DFT results

At the GGA-PBEsol level, the (112̄0) facet of NaSbSeTe [R3m] (8.4 Å film) shows a theoretical electronic band gap of 0.98 eV. According to PET-OMAD-S (machine-learned potential), the (100) surface of GeSiO4 [Pmn21] (8.3 Å film) has a surface energy γ of 2.22 J m⁻². At the LDA level, a neutral Rh vacancy in LiRh [P-6m2] (36-atom cell, Li-rich) (remark: doubtful: it includes the strain energy of another functional's geometry) shows an energy of formation of 1.83 eV. At the PBEsol+D3(BJ) level, a Sn_B center in a sheet of boron nitride (BN) (under +1.6% of biaxial strain in its plane, 1 in 16) shows a theoretical largest spacing between adjacent energy levels near the Fermi level of 3.489 eV and a theoretical highest occupied to lowest unoccupied eigenvalue gap of 0.587 eV. At the GLLB-SC level, GeSi₅ [I4̄m2] shows a theoretical electronic band gap of 1.02 eV. At the HSEsol level, the (010) facet of Li₄GeSiS₆ [Cm] (17.7 Å film) shows an EA of 3.32 eV. According to GGA-PBE, the (100) surface of SrAgNiAs2 [I-4m2] (8.5 Å film) has a work function Φ of 3.78 eV. At the GGA-PBEsol level, SrNdCoO₄ [I4mm] shows a total magnetic moment per atom of 0.44 Bohr magnetons per atom.